Simulation summary

rev-vdW-DF2 predicts that an isolated sheet of ZrSSe [No. 12] (number of layers: 1) has a hole effective mass (harmonic mean over directions) of 0.209 m0.

MACE-MPA-0 (machine-learned potential) gives the ordered Mg0.5Zn0.5O(100) surface [No. 31] (8.3 Å thin film) a specific surface energy of 1.13 J/m^2.

SCAN gives PbSnTeSe [No. 123] a calculated band gap of 0.00 eV.

GGA-PBEsol predicts that Cd at the Li position in LiBiHf2O6 [No. 146] (1 in every 4 substituted) has a unit cell dimension a of 5.609 angstrom, a cell parameter along the c axis of 14.08 angstrom, an average nearest-neighbor distance at the 6-coordinate dopant site of 2.390 angstrom and a relative change in volume per atom of 0.192 %.

GGA-PBE predicts that the MoPAs(010) surface [No. 36] (5.8 Å thin film) has an average nearest-neighbour interatomic distance of 2.425 angstrom, a film thickness (nucleus to nucleus) of 4.817 angstrom and a min. internuclear distance of 2.407 angstrom.

PET-OMat-S (machine-learned potential) predicts that the neutral N self-interstitial in ordered In0.5Al0.5N [No. 156] (36-atom supercell, referenced to the pure elements) has a formation energy E_f of 2.86 eV.

rVV10 gives the PbSnSSe(11-20) surface [No. 160] (8.4 Å thin film) a valence band maximum below the vacuum level of 4.66 eV.

rSCAN predicts that In at the Cd position in CdSnSb2 [No. 160] (1 in every 7 substituted) has an electronic density of states near the Fermi level (within about 0.4 eV) of 0.188 states/eV per atom.